DFT results

Q: What does optB88-vdW//rev-vdW-DF2 give for the reaction RhF<sub>6</sub>(g) + 3/2 N<sub>2</sub>H<sub>4</sub>(g) → Rh(s) + 3/2 N<sub>2</sub>(g) + 6 HF(g) (remark: this method missed its lab check, putting depositions too far uphill)?
A: The reaction energy (electronic) is -7.44 eV, the reaction free energy at 200 °C with each gas at 1 bar is -11.15 eV, the reaction free energy at 300 °C with each gas at 1 bar is -11.85 eV and the reaction free energy at 400 °C with each gas at 1 bar is -12.55 eV.

Q: What does rev-vdW-DF2 give for molybdenum growth via MoBr4(gas) + 4/3 (CH3)2NNH2(gas) → Mo(solid) + 4/3 CH3NCH2(gas) + 2/3 N2(gas) + 4 HBr(gas) (remark: this method missed its lab check, putting depositions too far uphill)?
A: The reaction energy (electronic) is 1.56 eV, the reaction free energy at 200 °C with each gas at 1 bar is -1.40 eV, the reaction free energy at 300 °C with each gas at 1 bar is -1.90 eV and the reaction free energy at 400 °C with each gas at 1 bar is -2.39 eV.

Task: estimate the RPBE//rev-vdW-DF2 result for the reaction Co(acac)2(g) + 2 SiH3N(CH3)2(g) → CoSi2(s) + 2 CH3NCH2(g) + 3 C2H2(g) + 4 CO(g) + 8 H2(g) (acac: acetylacetonate) (remark: this method missed its lab check, putting depositions too far uphill).
Answer: reaction energy (electronic) 12.55 eV, reaction free energy at 200 °C with each gas at 1 bar 1.38 eV, reaction free energy at 300 °C with each gas at 1 bar -0.56 eV and reaction free energy at 400 °C with each gas at 1 bar -2.51 eV

Q: What does optB88-vdW//rev-vdW-DF2 give for the net reaction RuO<sub>4</sub>(g) + 4SiH<sub>4</sub>(g) = Ru(s) + 4SiH<sub>3</sub>OH(g) (remark: this method missed its lab check, putting depositions too far uphill)?
A: The reaction energy (electronic) is -8.83 eV, the reaction free energy at 200 °C with each gas at 1 bar is -8.17 eV, the reaction free energy at 300 °C with each gas at 1 bar is -8.13 eV and the reaction free energy at 400 °C with each gas at 1 bar is -8.10 eV.

Task: estimate the optB88-vdW//rev-vdW-DF2 result for the reaction Ir(cod)Cp(g) + 5/11 (CH3)3CNH2(g) → Ir(s) + 1.795 cod(g) + 5/11 HCN(g) (cod: 1,5-cyclooctadiene) (remark: this method missed its lab check, putting depositions too far uphill).
Answer: reaction energy (electronic) 0.48 eV, reaction free energy at 200 °C with each gas at 1 bar -0.23 eV, reaction free energy at 300 °C with each gas at 1 bar -0.37 eV and reaction free energy at 400 °C with each gas at 1 bar -0.52 eV

Task: estimate the optB88-vdW//rev-vdW-DF2 result for the reaction Pt(CH2CHCH2)2(g) + SiH4(g) → PtSi(s) + 2 CH3CHCH2(g) + H2(g) (remark: this method missed its lab check, putting depositions too far uphill).
Answer: reaction energy (electronic) -3.32 eV, reaction free energy at 200 °C with each gas at 1 bar -3.98 eV, reaction free energy at 300 °C with each gas at 1 bar -4.14 eV and reaction free energy at 400 °C with each gas at 1 bar -4.30 eV

Task: estimate the rev-vdW-DF2 result for the reaction 2 Ru(dmbd)(CO)3(g) + 3 SiCl4(g) + 4 H2(g) → Ru2Si3(s) + 4 CH3CCH(g) + 6 CO(g) + 12 HCl(g) (dmbd: 2,3-dimethylbutadiene) (remark: this method missed its lab check, putting depositions too far uphill).
Answer: reaction energy (electronic) 19.31 eV, reaction free energy at 200 °C with each gas at 1 bar 8.63 eV, reaction free energy at 300 °C with each gas at 1 bar 6.62 eV and reaction free energy at 400 °C with each gas at 1 bar 4.63 eV

Q: What does optB88-vdW//rev-vdW-DF2 give for the reaction NbCp(CO)4(g) + Si2Cl6(g) + 23/6 H2(g) → NbSi2(s) + 5/3 CH3CCH(g) + 4 CO(g) + 6 HCl(g) (remark: this method missed its lab check, putting depositions too far uphill)?
A: The reaction energy (electronic) is 9.31 eV, the reaction free energy at 200 °C with each gas at 1 bar is 4.71 eV, the reaction free energy at 300 °C with each gas at 1 bar is 3.80 eV and the reaction free energy at 400 °C with each gas at 1 bar is 2.90 eV.

Q: What does rev-vdW-DF2 give for the reaction ScCp2Cl(g) + 4 Al(CH3)3(g) + H2(g) → Al3Sc(s) + AlCl(g) + 2 CpH(g) + 12 CH3(g) (remark: this method missed its lab check, putting depositions too far uphill)?
A: The reaction energy (electronic) is 24.30 eV, the reaction free energy at 200 °C with each gas at 1 bar is 17.55 eV, the reaction free energy at 300 °C with each gas at 1 bar is 16.34 eV and the reaction free energy at 400 °C with each gas at 1 bar is 15.15 eV.

Task: estimate the optB88-vdW//rev-vdW-DF2 result for the reaction Ni(iPr-dad)2(g) + 2 SiH3CH3(g) → NiSi2(s) + 8/3 CH3C(CH2)NH2(g) + 4/3 CH2CNH(g) + 11/3 C2H4(g) + 10/3 H2(g) (iPr-dad: 1,4-diisopropyl-1,4-diazabutadiene) (remark: this method missed its lab check, putting depositions too far uphill).
Answer: reaction energy (electronic) 5.70 eV, reaction free energy at 200 °C with each gas at 1 bar -0.95 eV, reaction free energy at 300 °C with each gas at 1 bar -2.20 eV and reaction free energy at 400 °C with each gas at 1 bar -3.44 eV

Q: What does r2SCAN+rVV10//rev-vdW-DF2 give for the reaction WF6(g) + 7/6 Si3H8(g) → WSi2(s) + 3/2 SiF4(g) + 14/3 H2(g) (remark: this method missed its lab check, putting depositions too far uphill)?
A: The reaction energy (electronic) is -6.94 eV, the reaction free energy at 200 °C with each gas at 1 bar is -8.89 eV, the reaction free energy at 300 °C with each gas at 1 bar is -9.26 eV and the reaction free energy at 400 °C with each gas at 1 bar is -9.63 eV.

Task: estimate the optB88-vdW//rev-vdW-DF2 result for the reaction 4/3 RuAl(s) + Al(CH3)2Cl(g) → 2/3 Ru2Al3(s) + 1/3 AlCl3(s) + 1/2 C(s) + 3/2 CH4(g) (remark: this method missed its lab check, putting depositions too far uphill).
Answer: reaction energy (electronic) -1.58 eV, reaction free energy at 200 °C with each gas at 1 bar -1.39 eV, reaction free energy at 300 °C with each gas at 1 bar -1.36 eV and reaction free energy at 400 °C with each gas at 1 bar -1.32 eV